First-principles data

| Formula | Space group | System | Method | Remark | Result |
|---|---|---|---|---|---|
| SrNbNO2 | P4/mmm, #123 | - | DFT-r2SCAN | - | mean atomic volume 13 A^3/atom |
| Al2Ga2N2PAs | Amm2, #38 | 50% unlike-species pairs, Amm2 ordering | DFT-HSE06 | doubtful: it includes the strain energy of another functional's geometry | energy relative to the Cm ordering 0.799 meV per atom |
| Ga4AsBi3 | P-43m | - | DFT-PBEsol | without LO-TO splitting | top zone-centre optical mode 211 cm-1 |
| CrAsS4 | - | two-dimensional crystal, at the lattice parameters of CrPS4 | rev-vdW-DF2 | - | largest single-site spin moment (m_max) 2.690 Bohr magnetons |
| ScGe2SbTe5 | P3m1 | - | evGW0@PBEsol | - | calculated E_g 0.7 eV |
| Sn6GeSi5 | P3m1, #156 | +0.75% (11-20) biaxial strain | GFN1-xTB (tight binding) | - | mean atomic volume 28 A^3/atom |
| Ni2CoCuIn2 | P3m1, #156 | -3% (0001) biaxial strain | DFT-r2SCAN | - | magnetic moment per atom 0.3 Bohr magnetons per atom |
| Y2Sc2O | P4/mmm, #123 | at 6 GPa | DFT-r2SCAN | - | mean atomic volume 20 A^3/atom |